DFT results

We ran r2SCAN+SOC on substitutional lanthanum on the titanium site (La_Ti) (site 2 of 2) in D024 Pt3Ti (1/8 substitution) and found that its electronic DOS in a window of about ±0.4 eV centered on the Fermi energy is 0.459 states/eV per atom. We ran HSE on a neutral S vacancy in FrAg3S2 (space group P-3m1) (36-atom cell, from the pure elements) (remark: doubtful: it includes the strain energy of another functional's geometry) and found that its formation energy E_f is 2.19 eV. When the (110) facet of L21 InAu2Th (7.5 Å slab) is calculated with r²SCAN (remark: doubtful), the electronic DOS in a window of about ±0.2 eV centered on the Fermi energy is 0.636 states/eV per atom. When the (10-10) facet of In2Ag3La (space group P6_3/mmc) (8.3 Å slab) is calculated with GGA-PBEsol, the computed band-gap energy is 0.00 eV. We ran HSE on the (100) surface of Mn2Fe (space group C2/m) (4.3 Å film) and found that its computed band-gap energy is 0.00 eV. When a (100)-oriented slab of Tl2HSBr (about 12 Å thick, orientation given in the ordered crystal's axes, with indium in place of the outermost thallium) is calculated with HSE, the computed minimum direct band gap is 2.467 eV. We ran r²SCAN on Nb5Si4 (space group P6_3/mcm) and found that its unit-cell edge length a is 7.821 Å and its cell length c is 5.326 Å. We ran BEEF-vdW on Au3Sn2Bi2 (space group C2/m) (remark: doubtful: it includes the strain energy of another functional's geometry) and found that its ΔE_f is -0.03 eV/atom. We ran r²SCAN on substitutional fluorine on the oxygen site (F_O) (next to 1 Ga and 2 Ta) in TaGaO4 (space group Cmmm) (1/16 substitution) and found that its total magnetization of the cell is 1 Bohr magnetons and its maximum site-projected spin moment is 0.195 Bohr magnetons. When the (11-20) facet of PdCoSi4 (space group R-3m) (3.9 Å slab) is calculated with r²SCAN, the average nearest-neighbor distance is 2.329 Å, the distance between the top and bottom atomic planes of the slab is 2.270 Å and the minimum interatomic distance is 2.256 Å. When a neutral sulfur monovacancy (V_S) in AsS (space group C2/m) (supercell of 36 atoms, under arsenic-rich conditions) is calculated with HSE06+D3(BJ) (remark: doubtful: it includes the strain energy of another functional's geometry), the formation energy E_f is 2.08 eV. We ran r2SCAN+D3(BJ) on substitutional antimony on the oxygen site (Sb_O) in AgNCO (space group P2_1/m) (1/8 substitution) (remark: doubtful: the result may have an error that comes from the set-up or the analysis) and found that its maximum site-projected spin moment is 0.122 Bohr magnetons. We ran HSE on PbSnSr4S6 (space group C2) (remark: doubtful: it includes the strain energy of another functional's geometry) and found that its Sr2SnS3–Sr2PbS3 mixing energy (C2/c endmembers as reference) is 0.098 meV per atom. When NbTi5 (space group Amm2) is calculated with r²SCAN, the ΔE_f is 0.06 eV/atom. When A15 PtTi3 is calculated with MS1, the electronic DOS in a window of about ±0.4 eV centered on the Fermi energy is 1.170 states/eV per atom. We ran r2SCAN+D3(BJ) on Sb substituting for S (site 3 of 4) in TiSn3S8 (space group P-3m1) (1 in 24) and found that its unit-cell edge length a is 3.610 Å, its cell length c is 23.81 Å, its mean dopant-site bond length (CN = 3) is 2.891 Å and its atomic volume change ΔΩ/Ω_0 is 1.622 %.